Calculated properties

r2SCANh gives KHoO2 (R-3m) an E_f of -3.06 eV atom⁻¹.
HSE gives ZnSnF4 (P-1) an E_f of -2.36 eV atom⁻¹.
r²SCAN predicts that CsIn3O5 (Pnma) has an E_f of -1.80 eV atom⁻¹.
r²SCAN gives Ho2Pd6Be (Fm-3m) an E_f of -0.95 eV atom⁻¹.
r²SCAN gives TbCuSb2 (P4/nmm) an E_f of -0.72 eV atom⁻¹.
r2SCAN+D4 predicts that δ-GaSe (P63mc) has an E_f of -0.68 eV atom⁻¹. Experiment gives GaSe (phase not stated) a formation enthalpy of -35 kcal/mol (298 K, combustion calorimetry).
r2SCAN+rVV10 gives ordered Ge0.5Si0.5S2 (I-4) an E_f of -0.58 eV atom⁻¹.
r²SCAN gives SrCu5Al7 (Imm2) an E_f of -0.27 eV atom⁻¹.
HSE predicts that Cs2HfS3 (Cmcm) has an E_f of -1.67 eV atom⁻¹.
r2SCAN+U+rVV10 predicts that Sr2VBr6 (C2/m) has an E_f of -1.95 eV atom⁻¹.
r2SCAN0 predicts that Ca3MgO4 (Cmmm) has an E_f of -3.07 eV atom⁻¹.
HSE gives RbCu2TaS4 (Ama2) an E_f of -1.01 eV atom⁻¹.
r²SCAN gives MgMnSi (P4/nmm) an E_f of -0.25 eV atom⁻¹.
r²SCAN predicts that MgSn2O5 (Cmcm) has an E_f of -2.09 eV atom⁻¹.
r2SCAN+rVV10 predicts that BaMgF4 (Cmc21) has an E_f of -4.08 eV atom⁻¹.
r²SCAN predicts that cubic perovskite BaRuO3 has an E_f of -2.02 eV atom⁻¹.
r2SCAN+rVV10 predicts that CaSbO2Cl (Cmcm) has an E_f of -2.34 eV atom⁻¹.
r2SCAN+rVV10 predicts that NaBa2O (Cmme) has an E_f of -1.43 eV atom⁻¹.
r2SCAN+rVV10 gives MgHfN2 (I41/amd) an E_f of -1.77 eV atom⁻¹.
GGA-PBEsol gives Sc3GeN (P4/mbm) an E_f of -1.29 eV atom⁻¹.
r2SCAN+rVV10 gives Ga3Se (R-3m) an E_f of -0.14 eV atom⁻¹.
r²SCAN gives trirutile-type Li2MoF6 an E_f of -2.94 eV atom⁻¹.
r²SCAN gives Mg3UN4 (I4/mmm) an E_f of -1.31 eV atom⁻¹.
r²SCAN predicts that SrAg2GeS4 (I-42m) has an E_f of -0.88 eV atom⁻¹.